First-principles data

- orthorhombic TaNb11 [Immm], +0.5% isotropic strain within the (010) plane: MACE-MPA-0 (machine-learned potential) E_strained − E_unstrained 0.481 meV per atom, average in-plane stress (tensile positive) 0.804 GPa
- triclinic C24H16F4I2N2 [P-1], ε = +2.4% along [010], all other strain components zero: PET-OMat-S+D3(BJ) (machine-learned potential) E_strained − E_unstrained 0.412 meV per atom, uniaxial normal stress (compression negative) 0.377 GPa
- tetragonal AgCuHgSnTe4 [I-4], +3% [100] uniaxial strain: SevenNet-0 (machine-learned potential) E_strained − E_unstrained 1.573 meV per atom, uniaxial normal stress (compression negative) 0.529 GPa
- Cs2Sr2PAs [P4mm], -0.75% biaxial strain in the (001) plane: r2SCAN meta-GGA E_strained − E_unstrained 0.588 meV per atom, average in-plane stress (tensile positive) -0.267 GPa
- cubic ordered Mg2Si0.5Ge0.5O4 [F-43m], -1.5% isotropic strain within the (001) plane: PET-OMAD-S (machine-learned potential) E_strained − E_unstrained 4.550 meV per atom, average in-plane stress (tensile positive) -5.113 GPa
- monoclinic Na4Y2ScInS8 [C2/m], +1% isotropic strain within the (100) plane: PET-OMat-S+D3(BJ) (machine-learned potential) E_strained − E_unstrained 1.510 meV per atom, average in-plane stress (tensile positive) 1.123 GPa
- HfMn2Ni9 [P4/mmm], +1.5% uniaxial strain along [100], other dimensions held: PET-OMat-S (machine-learned potential) E_strained − E_unstrained 1.934 meV per atom, uniaxial normal stress (compression negative) 3.485 GPa
- Ga4Al2AsSb5 [C2], +1% biaxial strain in the (001) plane, other dimensions held: DFT (PBEsol) E_strained − E_unstrained 1.974 meV per atom, average in-plane stress (tensile positive) 1.271 GPa
- AlGaO3 [C2/c], -0.8% biaxial strain in the (001) plane: PET-OMAD-S (machine-learned potential) E_strained − E_unstrained 1.288 meV per atom, average in-plane stress (tensile positive) -2.663 GPa
- perovskite-type Mn4C [Pm-3m], ε = +3.6% along [001], all other strain components zero: r2SCAN meta-GGA (remark: doubtful) E_strained − E_unstrained 1.745 meV per atom, uniaxial normal stress (compression negative) 1.228 GPa
- tetragonal CaLaIr4As4 [P4/mmm], +4.5% isotropic strain within the (001) plane: LAK E_strained − E_unstrained 47.79 meV per atom, average in-plane stress (tensile positive) 7.887 GPa
- tetragonal Hg2PoTe [P4/mmm], ε = +3% along [110], all other strain components zero: DFT-LDA (remark: doubtful) E_strained − E_unstrained 9.878 meV per atom
- monoclinic ordered Pb2Bi2Se2.5Te2.5 [Pm], +2.4% isotropic strain within the (001) plane: rev-vdW-DF2 E_strained − E_unstrained 6.964 meV per atom, average in-plane stress (tensile positive) 1.485 GPa
- TaCo [Pm-3m], -1% biaxial strain in the (001) plane: DFT-LDA (remark: not the ground state; doubtful) E_strained − E_unstrained -1.278 meV per atom, average in-plane stress (tensile positive) 1.325 GPa
- trigonal Ga2Al4AsBi5 [P3m1], -2% isotropic strain within the (11-20) plane: DFT (PBEsol) E_strained − E_unstrained 6.623 meV per atom, average in-plane stress (tensile positive) -1.811 GPa
- orthorhombic Na2ZnBr4 [Cmmm], +1% isotropic strain within the (001) plane: PET-MAD-S 1.6 (machine-learned potential) E_strained − E_unstrained 0.589 meV per atom, average in-plane stress (tensile positive) 0.329 GPa
- trigonal Sc6AsN5 [P31m], +0.5% isotropic strain within the (0001) plane: r2SCAN meta-GGA E_strained − E_unstrained 0.302 meV per atom, average in-plane stress (tensile positive) 0.596 GPa
- tetragonal Fe3CoPd2Ni6 [P4mm], +1% isotropic strain within the (110) plane: PET-OMat-S (machine-learned potential) E_strained − E_unstrained 2.497 meV per atom, average in-plane stress (tensile positive) 3.370 GPa
- monoclinic Pt3Si, -0.75% isotropic strain within the (001) plane: CHGNet 0.3.0 (machine-learned potential) E_strained − E_unstrained 0.645 meV per atom, average in-plane stress (tensile positive) -0.882 GPa
- trigonal ordered Cd0.5Mg0.5Se [P3m1], shear strain of +2.4% between the [11-20] and [1-100] directions: r2SCAN meta-GGA E_strained − E_unstrained 0.767 meV per atom, shear component of the stress tensor 0.371 GPa
- CaSn2Te3 [P-3m1], -2% biaxial strain in the (0001) plane: PET-OMat-S (machine-learned potential) E_strained − E_unstrained 4.662 meV per atom, average in-plane stress (tensile positive) -1.138 GPa
- hexagonal Ta2Cr2AlC3 [P6_3/mmc], +0.5% isotropic strain within the (0001) plane: PET-OMat-S (machine-learned potential) E_strained − E_unstrained 0.805 meV per atom, average in-plane stress (tensile positive) 2.219 GPa
- monoclinic Pb2ZnO2Cl2 [C2/m], +3% isotropic strain within the (001) plane: r²SCAN+rVV10 E_strained − E_unstrained 11.24 meV per atom, average in-plane stress (tensile positive) 3.006 GPa
- orthorhombic Al2GaPAs2 [Imm2], shear strain of +2.25% between the [100] and [001] directions: GFN1-xTB (tight binding) E_strained − E_unstrained 1.478 meV per atom, shear component of the stress tensor 0.950 GPa
- LaCo [P63/mmc], +1% biaxial strain in the (0001) plane, other dimensions held: MACE-MPA-0 (machine-learned potential) E_strained − E_unstrained 2.163 meV per atom, average in-plane stress (tensile positive) 1.527 GPa
- monoclinic ordered Ba0.5Sr0.5AgAuSnSe4 [P2], +1% isotropic strain within the (001) plane: r2SCAN meta-GGA E_strained − E_unstrained 0.636 meV per atom, average in-plane stress (tensile positive) 0.369 GPa
- VCoSi [Pnma], +2% biaxial strain in the (010) plane: r2SCAN meta-GGA (remark: doubtful) E_strained − E_unstrained 9.109 meV per atom
- monoclinic Ca3Ga4Si2 [C2/m], -2% [100] uniaxial strain: PET-MAD-S 1.6 (machine-learned potential) E_strained − E_unstrained 2.188 meV per atom, uniaxial normal stress (compression negative) -1.649 GPa
- tetragonal Pt8Al [I4/mmm], -3% [001] uniaxial strain: SevenNet-0 (machine-learned potential) E_strained − E_unstrained 2.169 meV per atom, uniaxial normal stress (compression negative) -1.418 GPa
- orthorhombic TlVF8 [Amm2], +2% [001] uniaxial strain: r2SCAN meta-GGA E_strained − E_unstrained 0.350 meV per atom, uniaxial normal stress (compression negative) 0.577 GPa
- cubic ordered PuSe0.25S0.75 [Pm-3m], +2.4% biaxial (001) strain at constant perpendicular cell length: DFT (PBEsol) (remark: doubtful) E_strained − E_unstrained 16.80 meV per atom
- hexagonal ordered NaSe0.5S0.5 [P6_3mc], -0.8% isotropic strain within the (10-10) plane: PET-OMat-S (machine-learned potential) E_strained − E_unstrained 0.488 meV per atom, average in-plane stress (tensile positive) -0.384 GPa